Simulation summary

atomic nitrogen on the bare GaP(110) surface, 0.80/nm² coverage / r2SCAN+rVV10 (remark: a bond of the surface opens) / net Bader charge on the adsorbate: -1.73 e / vacuum level shift on adsorption: -0.05 eV / magnitude of the adsorbate's Hirshfeld spin moment: 0.26 μB
Mo((CH3)3CN)(N(CH3)2)2 adsorbed on Mo/Si-terminated tetragonal MoSi2(110) / rev-vdW-DF2 / net Bader charge on the adsorbate: -0.32 e / work function change on adsorption (one adsorbate per 1.61 nm²): -0.91 eV / highest harmonic wavenumber of the adsorbate: 3049 cm-1
GaEt3 adsorbed on bare rutile SnO2(110), molecular adsorbate, areal density 0.78 nm⁻² / r2SCAN+rVV10 (remark: partly dissociated, with a bond stretched by over 18%; the gap nearly closes, so it's sensitive to the cell and method; at best metastable, as a reacted form is lower in r2SCAN+rVV10) / net Bader charge on the adsorbate: 0.79 e / vacuum level shift on adsorption: -1.93 eV / magnitude of the adsorbate's Hirshfeld spin moment: 0.96 μB
Ru(CH3CH(CH2)CH3)Cl(CO)3 adsorbed on RuAl(110) terminated by both Al and Ru atoms / rev-vdW-DF2 (remark: a ligand is bound by another atom than usual) / net Bader charge on the adsorbate: -2.37 e / work function change on adsorption (one adsorbate per 1.77 nm²): 0.15 eV / highest harmonic wavenumber of the adsorbate: 3011 cm-1
SiHI2 adsorbed on Si-terminated C54-TiSi2(111) precovered with 3.7 N(CH3)2 per nm², 1.36 nm² cell / rev-vdW-DF2 (remark: the layer rearranges into a higher form than its reference, and a lower one may exist) / net Bader charge on the adsorbate: -0.57 e / work function change on adsorption: 0.77 eV / highest harmonic wavenumber of the adsorbate: 2122 cm-1
TiBr4 on H-terminated Si(111), all top-layer Si dangling bonds capped by H, molecular adsorbate, areal density 0.87 nm⁻² / r2SCAN+rVV10 / net Bader charge on the adsorbate: 0.00 e / vacuum level shift on adsorption: -0.03 eV
CH3C(C)(O)O adsorbed on the Ir(100) surface / rev-vdW-DF2 / net Bader charge on the adsorbate: -0.97 e / work function change on adsorption (one adsorbate per 1.19 nm²): -0.24 eV / highest harmonic wavenumber of the adsorbate: 3045 cm-1
ethanol vapor adsorbed on unpassivated Au(111), molecular adsorbate, areal density 0.86 nm⁻² / r2SCAN+rVV10 (remark: the real surface's reconstruction is left out) / net Bader charge on the adsorbate: 0.03 e / work function change on adsorption: -0.51 eV
IrF6 adsorbed on Si-terminated IrSi(011) (axes b < a < c) precovered with 7.6 Si per nm², 1.57 nm² surface supercell / rev-vdW-DF2 (remark: the surface itself rearranges; an adsorbed state may be short-lived; it may split as it lands) / net Bader charge on the adsorbate: -2.46 e / work function change on adsorption: 0.88 eV / highest harmonic wavenumber of the adsorbate: 636 cm-1
CF4(ads) on clean Cu(100), molecular adsorbate, areal density 0.99 nm⁻² / r2SCAN+rVV10 / net Bader charge on the adsorbate: -0.05 e / work function change on adsorption: -0.13 eV
Ta(NMe2)5 adsorbed on hydroxylated wurtzite ZnO(10-10), with 3.0 terminal OH, 3.0 bridging OH and 3.0 H2O per nm², molecular adsorbate, areal density 0.75 nm⁻² / r2SCAN+rVV10 (remark: the gap nearly closes, so it's sensitive to the cell and method; at best metastable, as a reacted form is lower in r2SCAN+rVV10) / net Bader charge on the adsorbate: 0.03 e / vacuum level shift on adsorption: 0.03 eV
CH2CHCH adsorbed on (110)-oriented, Al/Rh-terminated RhAl after prior adsorption of 5.9 AlCl per nm², 1.01 nm² surface supercell / rev-vdW-DF2 (remark: an adsorbed state may be short-lived) / net Bader charge on the adsorbate: -0.87 e / work function change on adsorption: 0.00 eV / highest harmonic wavenumber of the adsorbate: 3099 cm-1
CO-precovered Mo(321) (9.0 CO per nm²) with adsorbed CH2OH, 1.11 nm² surface supercell / rev-vdW-DF2 (remark: the layer rearranges into a higher form than its reference, and a lower one may exist; the layer has a lower arrangement that the search missed; the search may have missed a lower arrangement of the layer) / net Bader charge on the adsorbate: -0.30 e / work function change on adsorption: -0.29 eV / highest harmonic wavenumber of the adsorbate: 3257 cm-1
Rh(Me-amd)(CO)2 adsorbed on Rh(111) precovered with 10.2 O per nm², 1.57 nm² cell, Me-amd: N,N'-dimethylacetamidinate / rev-vdW-DF2 / net Bader charge on the adsorbate: 0.36 e / work function change on adsorption: -1.37 eV / highest harmonic wavenumber of the adsorbate: 3063 cm-1
aniline adsorbed on AlN(0001), with three F for every four top Al atoms, molecular adsorbate, areal density 1.00 nm⁻² / r2SCAN+rVV10 (remark: the slab has an unscreened polarization field; a bond of the surface opens) / net Bader charge on the adsorbate: 0.12 e / vacuum level shift on adsorption: -0.31 eV
Ta(NH3)Cp2 adsorbed on N-terminated ε-TaN(10-11) / rev-vdW-DF2 / net Bader charge on the adsorbate: -1.05 e / work function change on adsorption (one adsorbate per 1.96 nm²): -0.81 eV / highest harmonic wavenumber of the adsorbate: 3382 cm-1